cubic Co₂Pt (Fd3̄m), ++−− spin pattern
functional: PBEsol+SOC
N(E) within ~0.2 eV of E_F: 2.181 states/eV per atom
largest local magnetic moment (spin contribution): 1.184 μ_B
maximum absolute m_orb over all atomic sites: 0.019 μ_B
ΔE with respect to the parallel-spin start: 213.4 meV per Co atom